Computed values

According to PBE+D3, the (10-11) surface of In2Na (P6/mmm) (8.3 Å slab) has an average DOS within approximately ±0.2 eV of the Fermi level of 0.503 states/eV per atom.
According to DFT (PBE), the (001) surface of Al4Ga (C2/m) (18.2 Å slab) has an average DOS within approximately ±0.2 eV of the Fermi level of 0.401 states/eV per atom.
At the DFT (PBE) level, the (10-10) surface of TiNbRu4Al2 (R-3m) (6.2 Å film) shows an average DOS within approximately ±0.2 eV of the Fermi level of 0.656 states/eV per atom.
According to DFT (PBE), the (110) surface of MoNW (I41md) (4.5 Å slab) has an average DOS within approximately ±0.2 eV of the Fermi level of 1.026 states/eV per atom.